Computed values

formula & case & method & remark & result \\
\hline
the reaction Co(EtCp)2* → Co(cyclo[C(CHCH3)CHCHCHCH])(EtCp)* + H* on Al/Co-terminated CoAl(110) precovered with 1.9 CH3CH(CH2)CH3 per nm² & 1.6 nm² cell & RPBE//rev-vdW-DF2 & the program warned about an electronic state & energy of the transition state less that on the clean surface, both relative to the gas 0.77 eV \\
clean TiN (100) facet & ethanol adsorbed, 1.16 nm² cell & transition-state theory on r²SCAN+rVV10 & not checked against measurements & Arrhenius activation energy of molecular desorption (250 °C) 0.79 eV; log10 of the prefactor of molecular desorption in s⁻¹ (250 °C) 16.7; log10 of the rate constant of molecular desorption in s⁻¹ (150 °C) 7.2; log10 of the rate constant of molecular desorption in s⁻¹ (250 °C) 9.0; log10 of the rate constant of molecular desorption in s⁻¹ (350 °C) 10.2; log10 of the rate constant of molecular desorption in s⁻¹ (450 °C) 11.1 \\
C-doped SiGe (F-43m, 2.2×10²⁰ cm⁻³, 0.926% of Ge sites substituted) & ordered alloy, periodic array of neutral dopants, at the undoped r2SCAN lattice, no spin-orbit coupling & TASK on r²SCAN geometries & not checked against measurements & dopant scattering potential for electrons (rms matrix element times cell volume, between states 0.38 Å⁻¹ apart and 0.00 eV from the band edge) 110 eV Å³ \\
HfO2:(In,Ta) in the polar Pca2₁ phase, on 3.12% and 3.12% of cation sites respectively & stress-free, one quasi-random Hf30InTaO64 cell, uniform polarization reversal with the polar and spacer layers swapping roles & DFT (LDA) & not checked against measurements & switching barrier 123.2 meV per formula unit; energy of the reversed state relative to the start, with the dopants left in place -0.3 meV per formula unit; spontaneous polarization (half the charge switched along c) 56.7 μC/cm² \\
SiGe:Sn (F-43m, [Sn] = 1.5×10²¹ cm⁻³, 6.25% of the Si sublattice) & ordered alloy, periodic array of neutral dopants, at the undoped r2SCAN lattice, no spin-orbit coupling & TASK on r²SCAN geometries & the same calculation in HSE06 missed its lab check & theoretical change in the band gap on doping (between the host-like band edges) -0.061 eV \\
surface of dried amorphous SiO2, with exposed Si atoms under strain and 1.4 free OH per square nanometre & surface Si atom (bonded to H and 3 O; 1.4 Å below the adsorbate-free surface's top heavy atom) beside reacted SiHMe3 (split into C3H9Si (on O) and H (on Si)), coverage 0.69 per nm² & PBEsol ΔSCF on r²SCAN+rVV10 geometries & its lab check passed, but had no case like this; one small patch, and a learned potential made the glass; the surface is metastable, as it has a lower form; other products may be lower & core-level Si 2p3/2 binding energy (from the vacuum level of the adsorbate-free surface, calibrated to one measured line) 108.34 eV; core-level Si 2p3/2 binding-energy shift (relative to the substrate's own line) -0.23 eV \\
c-elemental silicon & v_{Si}–H_{i} center, charge 0, Cs symmetry, local vibrational mode: the 2nd highest of 3, a bend or wag of H across its bond to Si & DFT (r2SCAN) & - & share of the mode's kinetic energy (on the defect's H) 0.81; share of the mode's kinetic energy (on a Si 1.49 Å from the defect's H) 0.08; angle of the motion from a ⟨110⟩ direction (for the defect's H) 2 degrees \\
TiN(111)/amorphous HfO2/TiN(111) structure with its oxygen content raised by 5.2 atoms per nm² & interface 2 & LAK & one small model of the interface; the same calculation in HSE06 failed its lab check on electron barriers & hole barrier from the Fermi level to the oxide's VBM 3.94 eV \\
gaseous CuCp(NMe3) & name: (cyclopentadienyl)(trimethylamine)copper & r²SCAN-D4//ωB97X-D3(BJ) & not checked against measurements; the ion is at best metastable & anion vertical detachment energy (the anion is in loosely held pieces) 1.70 eV \\
free-standing (010) slab of polar orthorhombic (Pca21) HfO2 with 4 cation layers & polar axis c, with 2 H2O taken up on each face per 26 Å² cell & r²SCAN+rVV10 & not checked against measurements & mean bond length of O bound to 4 cations (at the surface) 2.16 Å; mean Bader charge of O bound to 4 cations (at the surface) -1.33 e; mean bond length of OH bound to 1 cation (at the surface) 1.99 Å; mean Bader charge of OH bound to 1 cation (at the surface) -0.66 e; mean bond length of OH bound to 2 cations (at the surface) 2.14 Å; mean Bader charge of OH bound to 2 cations (at the surface) -0.67 e \\
amorphous mixed oxide of indium, gallium and zinc in the atomic proportions 5:1:6 & O atom (neighbours Zn at 2.05 Å (which has 4 O), In at 2.30 Å (5 O), In at 2.33 Å (5 O); H at 0.972 Å; 0.97 Å from the defect) at an O vacancy holding two H (charge +1; as one H on metal and a hydroxyl; the missing O was bonded to 2 In and 1 Ga; nearest metals Ga at 1.9 Å, In at 2.4 Å, In at 2.5 Å, Zn at 3.2 Å and Zn at 3.7 Å) & DFT (r2SCAN) & a learned potential made the glass; this form is never the stable one in HSE06 & net s spin on the atom (in its PAW sphere) 0.004 electrons; net p spin on the atom (in its PAW sphere) 0.039 electrons \\
COS on clean Cu(111) & coverage 1.14 per nm², intact & rev-vdW-DF2 & the same calculation in r2SCAN+rVV10 missed its lab check; at best metastable, as a reacted form is lower in r2SCAN+rVV10 & adsorption energy (negative if bound) -0.28 eV \\